Simulation summary

Crystal & Symmetry & Case & Method & Remark & Result \\
\hline
amorphous InGaZnO4 of low density (5.53 g/cm³) & - & O atom (neighbours Ga at 1.83 Å (which has 3 O), In at 2.18 Å (5 O), In at 2.19 Å (5 O); 2.8 Å from the defect) at an O vacancy holding one H (charge 0; as H on metal; the missing O was bonded to 1 In and 2 Ga; nearest metals Ga at 1.6 Å, In at 2.1 Å, Ga at 2.4 Å, In at 3.5 Å and Zn at 3.5 Å) & LAK on r²SCAN geometries & a learned potential made the glass; this form is never the stable one in HSE06 & s-orbital spin population in the atom's PAW sphere 0.010 electrons; p spin population ρ$_{p}$ inside the atom's PAW sphere 0.146 electrons \\
the reaction Al(N(CH3)2)Br* → AlBr* + N(CH3)2* on Al-terminated Al3Ta(110) & - & - & harmonic transition-state theory on r²SCAN+rVV10//rev-vdW-DF2 & the same calculation in rev-vdW-DF2 missed its lab check on barriers & log10(k$_{f}$/s⁻¹) at 200 °C 0.0; log10(k$_{f}$/s⁻¹) at 300 °C 2.3; log10(k$_{f}$/s⁻¹) at 400 °C 4.0 \\
bare (110) face of molybdenum & - & reaction MoCl5 → MoCl4* + Cl* at a full inhibitor layer of benzotriazole (bound by benzotriazole → C6H5N3*; 2.0 per nm²), 1.54 nm² supercell, gas pressure 10 Pa & transition-state theory on rev-vdW-DF2//r²SCAN+rVV10 & not checked against measurements; an upper limit; the inhibitors move aside, over an unknown barrier; with estimated vibrations & log10 of the reaction probability per surface collision at 400 °C 0.0 \\
the reaction Ru(Cp)* + O* → Ru(cyclo[CCHCHCHCH])* + OH* on Ru(10-15) & - & - & harmonic transition-state theory on rev-vdW-DF2 & this method missed its lab check on barriers; the barrier may be far too high, as the path may not begin at the reactant's lowest pose & log10(k$_{f}$/s⁻¹) at 200 °C, per site at unit coverages -2.4; log10(k$_{f}$/s⁻¹) at 300 °C, per site at unit coverages 0.3; log10(k$_{f}$/s⁻¹) at 400 °C, per site at unit coverages 2.2; log10 of the reverse reaction rate per site in s⁻¹ at unit coverages and 300 °C 3.5 \\
amorphous TiO$_{2}$ with 4.1 OH/nm² & - & reaction O-[C6H11]* + MoCl5 → O-MoCl4* + [C6H11]Cl at a full inhibitor layer of 3-hexyne (bound by hexyne + H* → C6H11*; 2.7 per nm²), less one molecule per cell,, 1.46 nm² supercell, gas pressure 10 Pa & transition-state theory on optB88-vdW//r²SCAN+rVV10 & not checked against measurements; an unconfirmed saddle; one patch of a glass that a learned potential made; with estimated vibrations & log10 of the forward rate constant from the adsorbed state (s⁻¹) at 400 °C 0.8 \\
wurtzite ZnS with Ca on 16.7% of the cation sites & - & stress-free, one quasi-random Zn40Ca8S48 cell, single domain & LDA & not checked against measurements; uncertain, as one strain is very soft; functionals disagree widely & piezoelectric strain constant d$_{33}$ 21.8 pm/V \\
Al$_{2}$Pt & Fm-3m & V_Al–F complex & PBEsol on rescaled r²SCAN geometries & not checked against measurements; a lower, broken-up form of the interstitial isn't counted & log₁₀ c$_{v}$ for 50% F trapping at 100 °C (c$_{v}$ in vacancies per host atom) -16.1; log₁₀ c$_{v}$ for 50% F trapping at 400 °C (c$_{v}$ in vacancies per host atom) -9.1; log₁₀ c$_{v}$ for 50% F trapping at 800 °C (c$_{v}$ in vacancies per host atom) -5.8 \\
gas-phase reaction MoCl5 + SiH(NH2)3 → MoHCl4 + SiCl(NH2)3 & - & second reactant: a molecular model of a hydride on nitride; surface modeled: silicon nitride & r²SCAN-D4//ωB97X-D3(BJ) & not checked against measurements & heat of reaction ΔH at 298 K -48.4 kJ mol⁻¹ \\
amorphous Al2O3 with 7.2 F per nm² & - & reaction Al(C2H5)2* + F* → Al vacancy + AlF(C2H5)2(g) at a top Al atom (originally bonded to 2 O and 2 F), 1.11 nm² cell & RPBE//r²SCAN+rVV10 & not checked against measurements; a state may be metastable; one patch of a glass that a learned potential made; the surface is metastable, as it has a lower form & desorption energy of the volatile etch product 1.18 eV \\
Ca-doped monoclinic Hf$_{0.5}$Zr$_{0.5}$O$_{2}$ (P21/c) with Ca on 3.12% of cation sites and charge-compensating vacancies on 1.56% of O sites & - & on a (111) polar-phase template at +3% epitaxial strain, in its own energetically favored orientation, one Zr$_{16}$Hf$_{15}$CaO$_{63}$ quasirandom configuration & r²SCAN+rVV10 & - & effective coordination number of O 3.4; d$_{mean}$(O), bond length 2.135 Å \\
B + Na system (two neutral atoms in free space) & - & lowest-energy state found, with respect to the isolated atoms & scalar-relativistic CCSD(T) & not checked against measurements & interatomic potential energy U(r) at r = 1.2 Å 9.029 eV; interatomic potential energy U(r) at r = 1.3 Å 6.612 eV; interatomic potential energy U(r) at r = 1.4 Å 4.746 eV; interatomic potential energy U(r) at r = 1.5 Å 3.292 eV; interatomic potential energy U(r) at r = 1.6 Å 2.175 eV; interatomic potential energy U(r) at r = 1.8 Å 0.741 eV \\
Y,Si-codoped t-HfO$_{2}$ (P42/nmc) with 12.5% Y and 6.25% Si on the cation sublattice and 3.12% of O sites vacant for charge compensation & - & stress-free, Hf$_{26}$Y$_{4}$Si$_{2}$O$_{62}$ SQS supercell, one configuration & LDA & the same calculation in r2SCAN+rVV10 missed its lab check; the tetragonal cell is distorted, and is tetragonal only on average; the cell is held, and may deform if free & mean strain-clamped static permittivity, electronic plus ionic 27.9; smallest principal component of the clamped static dielectric tensor 22.5; ε$_{2}$^S (static, ε$_{1}$^S ≤ ε$_{2}$^S ≤ ε$_{3}$^S, principal values) 27.6; highest principal static k value at fixed strain 33.6 \\
wurtzite AlN & - & Na$_\text{Al}$, defect charge of -2 & HSE06 & - & on-site spring constant k$_{min}$ of sodium in the most compliant direction 8.1 eV/Å²; intermediate principal value of the onsite force-constant tensor Φ$_{ii}$ of the sodium atom 10.0 eV/Å²; largest eigenvalue of the on-site force-constant matrix of Na 10.0 eV/Å² \\
F_O defect in a-In-Ga-O (In/Ga = 1/2) & - & parent site O, CN = 3: Ga (1.83 Å), In (2.06 Å), In (2.15 Å) & DD-PBE0 & a learned potential made the glass; not checked against measurements; one site in one model & E$_{c}$ − ε(1-/1+) 0.41 eV \\
pristine wurtzite ZnO(10-10) & - & C atom (in C2H6N; bonded to 3 H and N; C-N 1.45 Å) of the adsorbed product of the step Hf(NMe2)4 → Hf(NMe2)3* + NMe2*, coverage 0.75 × 10¹⁴ cm⁻² & PBEsol ΔSCF on r²SCAN+rVV10 geometries & its lab check passed, but had no case like this; the product may have lower forms & C 1s core-level binding energy (CLBE, from the surface's pre-adsorption vacuum level, aligned to one measured peak) 289.91 eV \\
first transition state in the aqueous cleavage of the B-N bond of B(OH)2-NHBH2 (a cluster model of boron nitride) by HF & - & 3 further explicit waters, etchant at 1 mol/L, associative path; at this point: B-F forms and H transfer & B3LYP-D4/C-PCM & - & distance between the central B and the leaving N 1.479 Å; imaginary frequency magnitude 315 cm⁻¹; length of the forming B–F bond 1.924 Å; forming bond–leaving group bond angle 100 degrees \\
the gas-phase dissociative ionization e⁻ + GaMe(AsH3) → Ga(AsH3)⁺ + CH3 + 2 e⁻ & - & - & B2GP-PLYP-D3(BJ)//ωB97X-D3(BJ) & not checked against measurements & thermochemical threshold at 0 K 7.91 eV \\
wurtzite CoO(0001) with 5.7 bridging OH per nm² (a model of cobalt's native oxide), carrying the product of MoCl5 → MoCl4* + Cl* & - & reaction MoCl4* + H2 → MoHCl3* + HCl, 1.40 nm² cell, gas at 10 Pa & transition-state theory on optB88-vdW//r²SCAN+rVV10 & not checked against measurements; a lower path may exist; a spin crossing wasn't calculated; other bonds change too; the precursor's own reaction is doubtful; this method nearly closes the oxide's gap & log10(r$_{net}$ / s⁻¹) per site at 150 °C, competing reactions neglected -11.2; log10(r$_{net}$ / s⁻¹) per site at 250 °C, competing reactions neglected -8.0; log10(r$_{net}$ / s⁻¹) per site at 350 °C, competing reactions neglected -5.9; log10(r$_{net}$ / s⁻¹) per site at 450 °C, competing reactions neglected -4.4 \\
wurtzite GaN & - & P$_\text{N}$-V$_\text{N}$, charge -1, atom: Ga with 2 N at 1.99 Å, 1 P at 2.29 Å and 1 Ga at 2.49 Å, 1.7 Å from the defect & HSE06 ΔSCF on r²SCAN geometries & such values missed their lab check, which had only other elements & Ga 2p core-level shift (CLS) referenced to the ideal bulk crystal -0.95 eV \\
the aqueous conversion of [Ga(C3H6NO2)(H2O)4]²⁺ (octahedral, singlet, ligand bound by 1 amine N and 1 carboxyl O) to [Ga(C3H7NO2)(OH)(H2O)3]²⁺ (octahedral, singlet, ligand bound by 2 carboxyl O, protonated at amine N) & - & balanced by liquid water; ligand, in any protonation state: L-alaninate & LC-ωPBE-D3(BJ)/SMD//B3LYP-D4 with no outer waters & not checked against measurements & standard free energy change ΔG° at 25 °C 20.2 kJ mol⁻¹ \\
gas-phase dissociative ionization e⁻ + Me2SO2 → CH3SO2 + CH3⁺ + 2 e⁻ & - & parent molecule: dimethyl sulfone & B2GP-PLYP-D3(BJ)//ωB97X-D3(BJ) & not checked against measurements & thermochemical threshold at 0 K 12.68 eV \\
second transition state in the aqueous oxidation of the Si-Si bond of Si(OH)F-Si on an edge of a ten-atom cage cut from silicon and capped with H, as on a (100) face (a cluster model of silicon) by HO2⁻ & - & 3 further explicit waters, etchant at 1 mol/L, multistep oxidation; at this point: Si-O forms, Si-Si breaks, O-O breaks and H transfer & ωB97M-V/SMD//B3LYP-D4 & - & Si(central)–Si(leaving) Wiberg index 0.64; IAO atomic charge at the Si centre 1.29 e; IAO charge on the leaving Si -0.03 e \\
baddeleyite-type HfO$_{2}$ & - & W$_\text{i}$, charge -3, spin 1/2, about C1 symmetry, nucleus: Hf with 7 O at 2.06 to 2.35 Å and 1 W at 2.73 Å, 2.73 Å from the atom with the most spin & PBEsol on HSE06 geometries & hardly checked against measurements for such a metal; this charge is never the stable one; the isotropic part lacks core polarization & Hf-177 isotropic HFCC 20.6 MHz; b(¹⁷⁷Hf) in A∥ = a + 2b 1.90 MHz \\
AlZr & Cmcm & O$_\text{i}$ & r²SCAN & not checked against measurements & E$_{f}$ − E$_{f}$,min for O sites, Zr-rich limit bounded by zero native defect formation energy 0.00 eV; E$_{f}$ − E$_{f}$,min for O sites, Al-rich limit bounded by zero native defect formation energy 0.00 eV; formation energy above that of the most favorable O site, for chemical potentials at the middle of their allowed range 0.00 eV \\
alpha-O$_{2}$Te & - & F$_\text{i}$, dopant-favourable growth limit, μ_F − μ_F(elemental) = -2.67 eV & r²SCAN with HSE06 band edges & a lower state may be missing; not checked against measurements & defect formation energy of the +1 charge state for E$_{F}$ at the valence band edge 0.49 eV; defect formation energy of the -1 charge state for E$_{F}$ at the valence band edge 3.42 eV; defect formation enthalpy with the Fermi energy at midgap 1.33 eV \\
NTi & Fm-3m & vacancy-assisted Si migration, occupying the N lattice site, associated with a missing N atom & r²SCAN & not checked against measurements & solute–vacancy binding enthalpy at 0 K (positive when the pair is bound) 0.20 eV \\
Zr-substitutional Mo in freestanding ML 1T-ZrSe$_{2}$ & - & - & r²SCAN+rVV10 & depends on the cell's size; such values missed their lab check & ε(0/1+) − E$_{v}$ -0.09 eV; E$_{c}$ − ε(0/1+) 0.94 eV; ε(+1/0) vs. vacuum -6.08 eV \\
the gas-phase reaction Zr(OMe)3(OiPr) → ZrH(OMe)3 + Me2CO & - & - & transition-state theory on CCSD(T)//ωB97M-V & not checked against measurements; the saddle lies below the separated products & log10 k$_{uni}$ (s⁻¹) in the high-pressure limit at 200 °C -8.5; log10 k$_{uni}$ (s⁻¹) in the high-pressure limit at 300 °C -4.7; log10 k$_{uni}$ (s⁻¹) in the high-pressure limit at 400 °C -2.0 \\
the gas-phase dissociation SiFClBr → SiClBr + F & - & - & ωB97M-V//ωB97X-D3(BJ) & not checked against measurements & BDE(0 K) 4.49 eV \\
initially bare InP(110), after adsorbing 2.0 HBr per nm² & - & reaction HBr(g) → HBr(surface, split or whole), 1.47 nm² cell & rev-vdW-DF2//r²SCAN+rVV10 & r2SCAN+rVV10 missed its lab check on metals & avg. reaction energy, zero to current coverage -1.67 eV; mean reaction energy between 0.7 nm⁻² and this coverage -1.72 eV \\
the gas-phase dissociation GaFI2 → GaI2 + F & - & - & r²SCAN-D4//ωB97X-D3(BJ) & not checked against measurements & BDE(0 K) 4.98 eV \\
GaEt3 adsorbed on α-quartz SiO2(0001) with 9.7 geminal silanols per nm² & - & adsorbed without dissociation, 0.70/nm² & RPBE-D3//r²SCAN+rVV10 & the same calculation in r2SCAN+rVV10 missed its lab check & adsorption energy, negative when adsorption is favourable -0.69 eV \\